Computed values

We ran r2SCAN + harmonic transition-state theory on H migration by the interstitial mechanism in MoP (space group P-6m2) (no tunneling, direction unspecified) (remark: not checked against measurements) and found that its ratio of the diffusion coefficient of deuterium to that of hydrogen at 100 °C is 0.45, its ratio of the diffusion coefficient of deuterium to that of hydrogen at 400 °C is 0.60 and its ratio of the diffusion coefficient of deuterium to that of hydrogen at 800 °C is 0.66.

When interstitial hydrogen (H(i)) diffusion in tungsten mononitride (space group Pm-3m) (no tunneling) is calculated with r2SCAN + harmonic transition-state theory (remark: not checked against measurements), the ratio of the diffusion coefficient of deuterium to that of hydrogen at 100 °C is 0.60, the ratio of the diffusion coefficient of deuterium to that of hydrogen at 400 °C is 0.67 and the ratio of the diffusion coefficient of deuterium to that of hydrogen at 800 °C is 0.69.